First-principles data

rhombohedral scandium indium gallium oxide ScIn2GaO6 [No. 146], (0001) biaxial strain, ε = -2% by DFT-r2SCAN -> computed band gap 2.89 eV
cubic lutetium lead sulfide Lu3PbS4 [No. 221] by DFT-r2SCAN -> volume 21.1 Å³/atom
Sn4S3Te [R-3m] by DFT (LDA) (remark: doubtful: it includes the strain energy of another functional's geometry) -> energy of formation -0.43 eV/atom
rhombohedral calcium zinc oxide Ca4ZnO5 [No. 166] by rigid-ion Morse (force field) -> elastic constant C44 83.44 GPa, Poisson's ratio (Hill average) 0.311, longitudinal speed of sound in a polycrystal 7.040 km/s, transverse speed of sound in a polycrystal 3.687 km/s, elastic Debye temperature 526.5 K